DFT results

rev-vdW-DF2 run on alpha-cristobalite SiO₂ (101) surface carrying 4.9 × 10¹⁴ single silanols/cm², band of the Hf-Cl stretch of Cl bonded to Hf (one mode per cell) at the reacting site after the step O-HfCl3* + H2 → O-HfHCl2* + HCl (earlier: HfCl4 binds at O-H and loses Cl as HCl), cell covering 1.6 square nanometres (remark: such values missed their lab check in r2SCAN+rVV10; the product may have lower forms) finished: harm. freq. = 373 cm-1